Computed values

Within DFT (LDA), tetragonal GeN4Si2 in I-42d, No. 122 (remark: doubtful: it includes the strain energy of another functional's geometry) is found to have a formation energy of -0.98 eV atom⁻¹. ZrSnO4 in I41/amd was studied in MACE-MPA-0+D3(BJ) (machine-learned potential), where its formation energy equals -2.48 eV atom⁻¹. cubic ordered HgTe0.25Se0.75 in P-43m, No. 215 was studied in PBE+D4, where its formation energy equals -0.13 eV atom⁻¹. Within DFT-PBEsol, ScCuS2 in P3m1 is found to have a formation energy of -1.35 eV atom⁻¹.